First-principles data

formula; symmetry; case; theory; result; measured
Sc₇Hf₁₂TiMo₄N₂₄; P1; -; r2SCAN; bulk modulus K 264 GPa; -
CoPdPt₂; P4/mmm; -; r2SCAN; "G 76 GPa; modulus of elasticity in tension 204 GPa"; -
Zn₈P₂SeS₃Br₂; P4̄; -; HSE06; calculated E_gap 2.74 eV; -
FeAuO₃; Pnma; -; r²SCAN+U; "maximum magnetic moment on an individual atom 3.79 Bohr magnetons; energy by which FM order is favored over the best competing order -195 meV per magnetic atom"; -
Li2NH; Pnma; -; r2SCAN; E_f -0.58 eV atom⁻¹; Li2NH (cubic): formation enthalpy -221 kJ/mol (298 K)
YCu₈; Immm; -; r2SCAN; volume per atom 13.5 Å³ per atom; -
CsTi5O8; Pm; -; r2SCAN; "G 38 GPa; modulus of elasticity in tension 103 GPa"; -
ordered Cd₀.₇₅Zn₀.₂₅S; P4̄3m; -; r2SCAN; r2SCAN electronic dielectric constant 5.51; -
CaHf₄N₆; Cmcm; (130) surface; PBEsol; E_vac − E_VBM 3.88 eV; -
Pb₂RuO₆; P4₂/mnm; -; r2SCAN; "density 8.67 g cm⁻³; decomposition energy (negative if stable) 32 meV per atom; cohesive energy (E_coh) 4.26 eV atom⁻¹; Fermi-level density of states 0.03 per eV per atom"; -
moncheite (PtTe₂); -; (0001) surface, slab: large; the study of adsorption in BEEF-vdW (on RPBE's structures); "BEEF-vdW ensemble spread of the H* binding energy 0.08 eV; Bayesian error estimate for the OOH adsorption energy (BEEF-vdW) 0.36 eV; BEEF-vdW error estimate for the adsorption energy of H relative to that of OOH 0.29 eV"; -
Ag₂W₂O₇; Fd3̄m; (210) surface; r2SCAN; surface energy σ 0.95 J m⁻²; -